Calculated properties

Task: estimate the HSE06 on r²SCAN+rVV10 geometries result for a SnS-type PbSnSSe monolayer with Sn and S on top and Pb and Se on the bottom (polar initial guess, then relaxed) (remark: not checked against measurements; another form is lower than the polar one).
Answer: 2D electric polarization in the plane of the sheet 241 pC/m, electrostatic potential jump across the slab, top minus bottom vacuum -0.695 V and effective charge per metal atom averaged over the polar displacement 4.3 e